Simulation summary

Task: estimate the N12 result for Sb at the Hg position (Sb<sub>Hg</sub>) (site 1 of 5) in Hg<sub>5</sub>Mg<sub>2</sub>Te<sub>7</sub> in Cm (on 1 of 15 sublattice sites).
Answer: theoretical HOMO-LUMO energy gap ΔE<sub>HL</sub> 0.000 eV

Task: estimate the r²SCAN result for a neutral Sb vacancy (V<sub>Sb</sub>) (site 1 of 7) in Ga<sub>7</sub>InPSb<sub>7</sub> in Cm (32-atom simulation cell).
Answer: theoretical HOMO-LUMO energy gap ΔE<sub>HL</sub> 0.000 eV

Q: What does DFT-LDA give for a neutral S-on-In antisite defect (S<sub>In</sub>) (4-fold site) in GaIn<sub>3</sub>STe<sub>3</sub> in Cm (32-atom simulation cell)?
A: The theoretical HOMO-LUMO energy gap ΔE<sub>HL</sub> is 0.000 eV.

Q: What does HSE give for Pt substituting for Zn in chalcopyrite ZnSiP2 in I-42d (1 in 8)?
A: The theoretical HOMO-LUMO energy gap ΔE<sub>HL</sub> is 0.000 eV.

Q: What does GGA-PBEsol give for Be at the Ni position (Be<sub>Ni</sub>) in gamma-Ni<sub>2</sub>O<sub>4</sub>Si (Be doping level: 25%)?
A: The theoretical HOMO-LUMO energy gap ΔE<sub>HL</sub> is 0.679 eV.

Task: estimate the GGA-PBEsol result for S substituting for P (site 1 of 3) in In3P2As in P1 (1 in 12).
Answer: theoretical HOMO-LUMO energy gap ΔE<sub>HL</sub> 0.000 eV

Task: estimate the HISS result for a neutral Sb-on-As antisite defect (Sb<sub>As</sub>) (next to 1 Ga and 3 In) in As<sub>2</sub>GaIn<sub>6</sub>Sb<sub>5</sub> in Cm (42-atom simulation cell).
Answer: theoretical HOMO-LUMO energy gap ΔE<sub>HL</sub> 0.000 eV

Task: estimate the GGA-PBEsol result for chalcopyrite ZnGeAs2 in I-42d.
Answer: theoretical HOMO-LUMO energy gap ΔE<sub>HL</sub> 0.154 eV

Q: What does DD-PBE0 give for Bi at the Hg position (Bi<sub>Hg</sub>) in CdHgMg<sub>2</sub>Te<sub>4</sub> in P3m1 (on 1 of 4 sublattice sites)?
A: The theoretical HOMO-LUMO energy gap ΔE<sub>HL</sub> is 0.000 eV.

Q: What does GFN1-xTB (tight binding) give for a neutral Si vacancy (site 3 of 4) in Ge3Si in Pm (64-atom cell)?
A: The theoretical HOMO-LUMO energy gap ΔE<sub>HL</sub> is 0.000 eV.

Task: estimate the GGA-PBEsol result for a neutral Y-on-Sc antisite defect (Y<sub>Sc</sub>) (site 3 of 3) in N<sub>6</sub>Sc<sub>5</sub>Y in P4/mmm (48-atom simulation cell).
Answer: theoretical HOMO-LUMO energy gap ΔE<sub>HL</sub> 0.000 eV

Task: estimate the rev-vdW-DF2 result for a neutral As vacancy (site 5 of 5) in In2Ga5P2As5 in Imm2 (28-atom cell).
Answer: theoretical HOMO-LUMO energy gap ΔE<sub>HL</sub> 0.000 eV

Task: estimate the SOGGA result for Ti substituting for Ca in Ca3Bi2Sb in P63/mcm (8.33% Ti).
Answer: theoretical HOMO-LUMO energy gap ΔE<sub>HL</sub> 0.000 eV

Q: What does DD-PBE0 give for the neutral O interstitial (O<sub>i</sub>) in CuF<sub>6</sub>Y in R-3 (32-atom simulation cell)?
A: The theoretical HOMO-LUMO energy gap ΔE<sub>HL</sub> is 4.215 eV, the total spin moment m<sub>s</sub> of the cell is 8 Bohr magnetons and the largest local spin magnetic moment μ<sub>spin</sub> is 1.390 Bohr magnetons.

Task: estimate the HSEsol result for a neutral Si vacancy (V<sub>Si</sub>) (site 6 of 7) in ordered Sn<sub>0.1</sub>Ge<sub>0.2</sub>Si<sub>0.7</sub> in P1 (30-atom simulation cell) (remark: doubtful: a hybrid seldom loses a moment, so this one has probably kept a false state from its start).
Answer: theoretical HOMO-LUMO energy gap ΔE<sub>HL</sub> 0.000 eV, total spin moment m<sub>s</sub> of the cell 0.000 Bohr magnetons and largest local spin magnetic moment μ<sub>spin</sub> 0.002 Bohr magnetons

Task: estimate the r²SCAN result for Sb at the Se position (Sb<sub>Se</sub>) (site 2 of 4) in Hg<sub>5</sub>Se<sub>7</sub>Zn<sub>2</sub> in P1 (on 1 of 14 sublattice sites).
Answer: theoretical HOMO-LUMO energy gap ΔE<sub>HL</sub> 0.000 eV